Formula, Symmetry, Case, Functional, Remark, Result
"Si₀.₅Ge₀.₅(100) with every Si–Ge dimer saturated by OH (on Si) and H (on Ge), adjacent dimers in a row oppositely oriented", -, "O atom (in O3Ru; bonded to Ru, and to Si of the surface) of reacted RuO4 (split into O2Ru (on Ge and Si), O (on Si) and O (on Ge and Si)), coverage 0.82 per nm²", HSE06 ΔSCF on r²SCAN+rVV10 geometries, "its lab check passed, but had no case like this; one random arrangement of the alloy; other products may be lower; less sure, as electrons probably drifted into a level that the hole pulls down", "O 1s binding energy (referenced to the vacuum level of the adsorbate-free surface, calibrated to one measured line) 534.86 eV"
"SnO₂(110) (rutile, clean surface)", -, "C atom (in C5HF6O2; bonded to O and 2 C; one of 2 alike) of reacted hexafluoroacetylacetone (enol) (split into C5HF6O2 (on Sn) and H (on O)), coverage 0.78 per nm²", HSE06 ΔSCF on r²SCAN+rVV10 geometries, "not checked against measurements; other products may be lower; less sure, as electrons probably drifted into a level that the hole pulls down", "core-level C 1s binding-energy shift (relative to C bonded to O and 2 C in gaseous Hhfac, a mean over 2 such atoms) -0.87 eV"
CH₂* on Si-terminated C54-TiSi₂(111) with 10.3 preadsorbed CH₃* per nm², -, 1.36 nm² cell, rev-vdW-DF2, "the surface itself rearranges; the layer rearranges into a higher form than its reference, and a lower one may exist; an adsorbed state may be short-lived; the layer has a lower arrangement that the search missed; may include a further rebuilding of the surface", net QTAIM charge on the adsorbate -1.32 e; ΔΦ_ads 0.01 eV; highest harmonic vibrational frequency of the adsorbate 3103 cm-1
"hydroxylated wurtzite ZnO(101̄0) with 3.0 terminal OH, 3.0 bridging OH and 3.0 H₂O per nm²", -, "surface O atom (bonded to H and Zn, and to Zr of the adsorbate; donating an H bond to O; level with the adsorbate-free surface's top heavy atom; one of 2 alike) beside the adsorbed product of the step O-H* + ZrCl4 → O-ZrCl3* + HCl, coverage 0.75 per nm²", r²SCAN on r²SCAN+rVV10 geometries, the product may have lower forms, "atoms-in-molecules (AIM) charge on O in the ground state -1.33 e; O Bader charge (core-hole state, incl. hole charge) -0.85 e; range of initial-state O 1s core-level shifts among like atoms (max − min) 0.32 eV"
post-reaction complex for the gas-phase ligand metathesis Al(CH₃)₂Cl + BCl₃ → Al(CH₃)Cl₂ + BCl₂CH₃, -, singlet, ωB97X-D3(BJ), -, entropy change from the isolated reactants at 298 K and 1 bar -180.1 J/(mol K); d(Al–Cl) of the additional bond between the reactants 2.26 angstrom; MBO of the extra Al–Cl bond between the two reactants 0.69; Hirshfeld partial charge summed over the first reactant's atoms 0.00 e
a 2-atom Ag cluster on bare RuAl(110), -, unreacted with the surface, RPBE, the same calculation in r2SCAN+rVV10 missed its lab check, "total energy difference, heaped or upright configuration minus flat-lying configuration 1.30 eV"
reaction Ir(Me-amd)(CO)2* → Ir(CH3NC(CH3)NCH2)(CO)2* + H* on Ir(111) precovered with 1.9 Me-amd per nm², -, "1.61 nm² cell, Me-amd: N,N'-dimethylacetamidinate", RPBE//rev-vdW-DF2, "the reactant is unbound in this method, so this means little", activation barrier relative to the adsorbed reactant 0.62 eV
bare Cu(111), -, "Cl atom (bonded to 3 Cu of the surface; one of 2 alike) of the adsorbed product of the step WCl4* → WCl3* + Cl* (earlier: WCl5 dissociates at its bond to Cl), coverage 1.14 per nm²", RPBE ΔSCF on r²SCAN+rVV10 geometries, "its lab check passed, but had no case like this; the product may have lower forms", "binding energy of the Cl 2p3/2 photoemission line (zero at the Fermi level, calibrated using one measured line) 198.34 eV"
amorphous indium-zinc oxide (1:3 In:Zn), -, "O atom (bonded to 1 In and 3 Zn; 3.91 Å from the defect) at an O vacancy holding two H (charge +2; as one H on metal and a hydroxyl; the missing O was bonded to 4 Zn; nearest metals Zn at 1.9 Å, Zn at 1.9 Å, Zn at 2.1 Å, Zn at 3.2 Å and Zn at 3.4 Å)", DFT-r2SCAN, such values missed their lab check; a learned potential made the glass, oxygen-17 quadrupolar coupling C_Q 2.76 MHz; quadrupolar asymmetry 0.52
amorphous HfO2 with 6.7 OH per nm², -, "N atom (in C7H12HfNO; bonded to 2 C and Hf) of the adsorbed product of the step O-Hf(C5H5)(NMe2)2* + H2O → O-Hf(C5H5)(NMe2)(OH)* + HNMe2 (earlier: HfCp(NMe2)3 binds at O-H and loses NMe2 as HNMe2), coverage 0.84 per nm²", HSE06 ΔSCF on r²SCAN+rVV10 geometries, "not checked against measurements; one small patch, and a learned potential made the glass; the product may have lower forms", "N 1s CLS referenced to N bonded to 2 C and Hf in free CpHf(NMe2)3, average of 3 like atoms -0.84 eV"
aluminum nitride (AlN), -, "Y_{Al}-Zr_{Al}, charge +1", DFT-r2SCAN, "such values missed their lab check, which had only other elements", "initial-state chemical shift of the aluminum 2p binding energy for one atom 3.8 Å from the centre of the defect, referenced to the perfect lattice 0.78 eV; initial-state contribution to the Al 2p XPS binding-energy shift from the pristine crystal, averaged over 2 atoms 4.1 Å from the defect centre 0.42 eV; initial-state contribution to the Al 2p XPS binding-energy shift from the pristine crystal, averaged over 2 atoms 4.4 Å from the defect centre 0.56 eV; initial-state chemical shift of the aluminum 2p binding energy for one atom 4.6 Å from the centre of the defect, referenced to the perfect lattice 0.29 eV; initial-state chemical shift of the aluminum 2p binding energy for one atom 6.1 Å from the centre of the defect, referenced to the perfect lattice 0.70 eV"
Mg/Nb co-doped tetragonal HfO₂ (P42/nmc) with 3.12% Mg and 6.25% Nb on the cation sites, -, "stress-free, one quasi-random Hf29Nb2MgO64 cell", DFT (LDA), "the same calculation in r2SCAN+rVV10 missed its lab check; the cell is held, and may deform if free; functionals disagree widely", "one third of the trace of the static dielectric tensor at fixed strain 60.5; smallest principal static relative permittivity, strain-clamped 18.9; intermediate principal static dielectric constant at constant strain 74.3; highest principal static relative permittivity at constant strain 88.4"
WOCl₄(a) → WCl₄(a) + O(a) on Si-terminated t-WSi₂(112) predosed to a coverage of 18.5 W atoms/nm², -, 1.24 nm² cell, rev-vdW-DF2, "this method missed its lab check on clean surfaces' barriers; the barrier may be far too high, as the path may not begin at the reactant's lowest pose; the saddle has no imaginary mode on a rigid slab; the layer is metastable; the clean surface was searched harder than the layer; the clean surface's value is doubtful; further bonds break past the saddle", "change in transition-state energy from the clean surface, with both energies relative to the gas -5.27 eV"
aqueous [Ce(SO3)(H2O)7]⁺, -, "square antiprismatic, doublet, ligand bound by 1 O; ligand, in any protonation state: sulfite", B3LYP-D4/C-PCM with 12 explicit outer waters, -, average Ce–O(ligand) bond length 2.513 angstrom; mean Ce–O(H2O) bond length 2.597 angstrom; n_HB donated to outer-shell waters 11; number of H-bonds accepted from outer-shell waters 9
gallium antimonide (GaSb), -, "Ga_{Sb}, net spin 1 μB at charge -1 and 0 μB at charge -2", HISS, this method missed its lab check, (1-/2-) CTL above the VBM 0.30 eV; (1-/2-) CTL below the CBM 0.78 eV
5-coordinated surface site of GaF₃ (011̄2), -, "ligand transfer F* + GeCl4 → Cl* + GeFCl3, which hands Cl to a top Ga atom (originally bonded to 5 F), 2.01 nm² cell", HSE06-D3(BJ)//r²SCAN+rVV10, not checked against measurements; the ligand ends on another atom, "net reaction energy including product desorption, relative to the separated reactants -0.14 eV; ΔE_des of the gaseous product 0.46 eV"
gaseous PtCpI3, -, -, ωB97X-D3(BJ), -, dipole moment 7.40 D
tetragonal dititanium nitride (Ti₂N), #136, "I bound to the N vacancy, I next to 8 Ti and 3 N, host Ti displaced off the lattice sites", r²SCAN+rVV10 on rescaled r²SCAN geometries, "not checked against measurements; the lowest interstitial has a host atom off its site, which may take a high barrier to reach; in the undisturbed crystal it would dissolve less, bind to vacancies more strongly and perhaps move faster; the small cell strains the interstitial, raising its energy", "ZPE-uncorrected E_bind(I_i–vacancy) with attraction taken as positive 1.21 eV; trapping energy of interstitial iodine at the vacancy (positive if trapping is favourable, including r2SCAN zero-point energy) 1.21 eV"
O at an interstitial site in amorphous In-Ga oxide (In:Ga = 1:2 at. ratio), -, "mean over 3 sites with 2 In + 1 Ga around the defect's anion, Fermi level at the conduction band minimum, against ½O2", DFT-HSE06, "a learned potential made the glass; not checked against measurements, and a related check on crystals missed", defect formation energy E^f[X^q] for q = -2 -1.45 eV
monoclinic zirconium dioxide, #14, "Cl_{O}-Si_{Zr}, charge 0, spin 1/2, on the O site with 3 Zr at a mean 2.09 Å, about C1 symmetry, nucleus: Zr with 7 O at 2.05 to 2.32 Å, 5.65 Å from the atom with the most spin", PBEsol on HSE06 geometries, "hardly checked against measurements for such a metal; this charge is never the stable one; the orbital term is left out, and may be large; the isotropic part lacks core polarization", ⁹¹Zr anisotropic hyperfine coupling constant b (A∥ = a + 2b) 0.60 MHz
monoclinic IGZO (InGaZnO₄), #10, "V_{In}-Hᵢ, with its cations ordered, on the In site with 6 O neighbours at a mean 2.19 Å, net spin 2 μB at charge +2 and 1 μB at charge +1", DFT-r2SCAN, "the same atoms are lower as another defect; one vibration describes it poorly; one charge would lose its carrier to a band; such barriers missed their lab check, and real ones can be far lower", classical electron capture barrier at charge +2 from the configuration coordinate diagram 0.09 eV
anatase TiO₂ co-doped with 2 Y and 1 W on Ti sites per 16 formula units, -, "lowest arrangement found, stress-free, space group P1, the ideal anatase cell's axes a ≤ b", DFT-PBEsol, "the same calculation in r2SCAN+rVV10 missed its lab check; the cell is polar, so this may be a frozen ferroelectric's response", ω_soft (E ∥ a) 237 cm-1; soft-mode frequency ω_s in the b direction 237 cm-1; c-axis soft-mode frequency 294 cm-1; ratio of the soft-mode dielectric strength to the ionic permittivity along a 0.11; fraction of the b-axis ionic permittivity due to the soft mode 0.30; relative contribution of the soft mode to the lattice dielectric constant along c 0.11
gaseous Zn(allyl)2, -, name: bis(allyl)zinc, binary-encounter-Bethe (BEB) theory on Hartree-Fock orbitals with an ωB97M-V threshold, this method missed its lab check, maximum total EI cross section 17.9 Å²
amorphous Si₃N₄ at surface coverages of 4.3 nm⁻² for NH₂ and 4.3 nm⁻² for NH, -, "band of the rock of NH2 bonded to Si (mixed with the Si-N stretch of NH2 bonded to Si; the lower in wavenumber of 2 such; 3 modes per cell) at the reacting site before the step N-H* + SiMe3(NMe2) → N-SiMe3* + HNMe2, 1.2 nm² cell", r²SCAN+rVV10, "such values missed their lab check in r2SCAN+rVV10; one small patch, and a learned potential made the glass", ν̃_harm of the band's lowest-wavenumber component 858 cm-1; highest harmonic normal-mode frequency within the band 894 cm-1
Si–N bond rupture upon H₃PO₄ attack on the silicon nitride model compound SiF₃-NHSiH₃ in aqueous media, -, "no further explicit waters, etchant at 1 mol/L, associative path", r²SCAN-D4/SMD//B3LYP-D4, "this method missed its lab check; no saddle was found, so a constrained structure stands in for it", Gibbs free energy change at 25 °C from the separated reactants to transition state 1 (Si-O bond-forming step) 28.2 kJ mol⁻¹
"Mn-substituted ZnO in the layered hexagonal phase, kept flat, with Mn at 25% cation-site occupancy", -, "stress-free, one quasi-random Zn36Mn12O48 cell", HSE06 on r²SCAN+rVV10 geometries, "not checked against measurements; an electronic state is unsure; a structure has almost no gap, so the k-mesh may be too coarse; sensitive to the k-mesh or electronic state", energy relative to the wurtzite phase 102.8 meV per formula unit
gallium(III) arsenide (GaAs), -, "Se_{As}-V_{Ga}, charge -1, spin 1/2, about Cs symmetry, nucleus: Se with 3 Ga at 2.48 Å, part of the defect, 3.8 Å from the atom with the most spin", DFT-HSE06, probably depends on the cell's size; the isotropic part lacks core polarization; in a test radical the isotropic part was over 25% off the all-electron value, ⁷⁷Se isotropic hyperfine constant a_iso -7.25 MHz; ⁷⁷Se anisotropic HFCC A_dip (A∥ = A_iso + 2A_dip) 2.42 MHz
freestanding (001)-oriented monoclinic HfO₂ (P21/c) thin film with a thickness of 6 cation layers, -, "2×1 cell, bare, doped with 2 Al for Hf and 1 O vacancy per 53 Å² cell, dopants in the middle layers", r²SCAN+rVV10, not checked against measurements, "average bond-vector distortion on doping, cation layer 1 from the surface, two-face average 0.06 angstrom; average bond-vector distortion on doping, cation layer 2 from the surface, two-face average 0.10 angstrom; average bond-vector distortion on doping, cation layer 3 from the surface, two-face average 0.41 angstrom"
clean β-Ga₂O₃(010) surface, -, "etch step Cl2(g) → Cl (on 1 O) + Cl (on 2 Ga), with the surface's O-Ga formed (Cl2 breaking its Cl-Cl bond), 1.37 nm² cell", rev-vdW-DF2//r²SCAN+rVV10, "not checked against measurements; the surface is metastable, as it has a lower form", reaction barrier measured from the adsorbed initial state 0.09 eV; E(TS) − E(separated reactants) -0.71 eV; energy barrier for the reverse reaction 0.69 eV
elementary reaction *Al(Me-amd)(CH₃)₂ → *Al(Me-amd)(CH₃) + *CH₃ on Al₃Sc(111) (Al/Sc termination), -, "Me-amd: N,N'-dimethylacetamidinate", harmonic transition-state theory on optB88-vdW//rev-vdW-DF2, the same calculation in rev-vdW-DF2 missed its lab check on barriers, log₁₀ of the surface reaction probability per collision from the gas phase at 300 °C -0.3
aqueous oxidation of the Si-P bond of SiH2(OH)-PH2 (a cluster model of phosphorus-doped silicon) by H2O2 with HCl, -, "3 further explicit waters, etchant at 1 mol/L, its parts already together, an alternative to the lowest path found, multistep oxidation", DLPNO-CCSD(T)/CBS//B3LYP-D4 plus ωB97M-V/SMD solvation, this method missed its lab check, Gibbs free energy barrier at 25 °C (largest rise from the reactants or any preceding minimum) 91.0 kJ mol⁻¹
"Ti/NiSi(010) (single adatom, clean surface, Pnma setting with b shortest)", -, -, rev-vdW-DF2, "the same calculation in r2SCAN+rVV10 missed its lab check on barriers; the adatom is metastable, as it's lower once it enters or rearranges the surface; it may sink or react before it hops; probably depends on the cell's size; the thin slab distorts; the surface is metastable, as it has a lower form", "lowest hopping diffusion barrier 0.674 eV; surface migration energy by the hopping mechanism, second easiest direction 1.927 eV"